Ge/Sn co-doped tetragonal ZrO2 (P42/nmc) with 6.25% Ge and 6.25% Sn on the cation sites, 0 GPa, Zr28Ge2Sn2O64 quasirandom supercell, single configuration by r²SCAN+rVV10 → effective coordination number of O 3.0, mean bond length of O 2.099 Å
antipolar orthorhombic (Pbca) Hf0.5Zr0.5O2 with Sn on 6.25% of the cation sites, clamped to the polar phase's (111) plane at +2% biaxial strain, in its own lowest orientation, one quasi-random Hf15Zr15Sn2O64 cell by r²SCAN+rVV10 → effective coordination number of O 3.4, mean bond length of O 2.155 Å
Mg,W co-doped antipolar orthorhombic Pbca ZrO2 with 6.25% Mg and 6.25% W on the cation sites, 0 GPa, Zr28Mg2W2O64 quasirandom supercell, single configuration by r²SCAN+rVV10 → effective coordination number of O 3.3, mean bond length of O 2.125 Å
Ho-substituted Pbca Hf0.5Zr0.5O2 (antipolar orthorhombic), Ho/(all cations) = 18.8%, compensating O vacancy site fraction = 4.69%, 0 GPa, Hf13Zr13Ho6O61 quasirandom supercell, single configuration by r²SCAN+rVV10 (remark: the antipolar phase is strongly distorted; a more distorted form of the stress-free antipolar phase is lower) → effective coordination number of O 3.4, mean bond length of O 2.154 Å
Sc/F co-substituted tetragonal Hf0.5Zr0.5O2 of space group P42/nmc, with Sc on 3.12% of cation sites and F on 1.56% of anion sites, 0 GPa, Zr16Hf15ScO63F quasirandom supercell, single configuration by r²SCAN+rVV10 → effective coordination number of O 3.3, mean bond length of O 2.146 Å, effective coordination number of F 2.9, mean bond length of F 2.217 Å
Ba-substituted Pbca Hf0.75Zr0.25O2 (antipolar orthorhombic), Ba/(all cations) = 3.12%, compensating O vacancy site fraction = 1.56%, 0 GPa, Hf23Zr8BaO63 quasirandom supercell, single configuration by r²SCAN+rVV10 → effective coordination number of O 3.3, mean bond length of O 2.133 Å
monoclinic (P21/c) ZrO2 with Y on 6.25% of the cation sites and Mo on 3.12% of the cation sites, stress-free, one quasi-random Zr29Y2MoO64 cell by r²SCAN+rVV10 → effective coordination number of O 3.4, mean bond length of O 2.137 Å
Ge/Ce co-doped tetragonal ZrO2 (P42/nmc) with 6.25% Ge and 6.25% Ce on the cation sites, 0 GPa, Zr28Ge2Ce2O64 quasirandom supercell, single configuration by r²SCAN+rVV10 → effective coordination number of O 3.2, mean bond length of O 2.119 Å